First-principles data

Compound & Symmetry & System & Theory & Remark & DOS near E$_{F}$ (about ±0.4 eV) [states/eV per atom] \\
\hline
TaSi$_{3}$C$_{4}$ & P3m1, trigonal & N replacing C (site 2 of 8), 4.17% N doping & PBE & doubtful: the average over energy may be far from the value at the Fermi level itself, and can even change the other way & 0.155 \\